Simulation summary

We ran rev-vdW-DF2 on the TiSi(210) surface (Si/Ti-terminated) containing one Ti_Si defect at a depth of 5.0 Å (cell axes ordered b < c < a) (remark: this method missed its lab check on pure metals) and found that its substitutional energy of Ti at the Si site (μ_Ti and μ_Si from the pure solids) is 2.63 eV.